Calculated properties

* YZrAl6 (P-6m2, no. 187): DFT (LDA) theoretical electronic band gap 0.00 eV
* NaMgAs (F-43m, no. 216), on the lattice of NaMgSb: M08-HX theoretical smallest valence-to-conduction band gap at the same k-point 2.882 eV